First-principles data

According to PBEsol on rescaled r2SCAN geometries, a free-standing 0.71 nm thick (001) film of Os2Al3 (space group I4/mmm, No. 139) (5 atomic layers thick, Al surface and Os subsurface layers on each side, 1.26 Å apart before relaxation) (remark: not checked against measurements) has an excess energy over the bulk crystal (0 K) of 0.424 eV/atom and an excess energy per nominal surface area (0 K) of 1.76 J/m².